Formula & Space group & System & Functional & Remark & Result \\
\hline
Ta-Ru-Co-Zn compound TaRuCoZn & F4̄3m, No. 216 & (110) facet, 16.9 Å thick film & LDA & doubtful: it includes the strain energy of another functional's geometry & surface energy γ 2.79 J/m^2 \\
cesium sodium manganese hydride Cs₂NaMnH₆ & P3̄m1, No. 164 & - & GAM & - & calculated largest eigenvalue gap in the neighborhood of the Fermi level 2.375 eV; calculated energy gap between occupied and unoccupied states 0.000 eV \\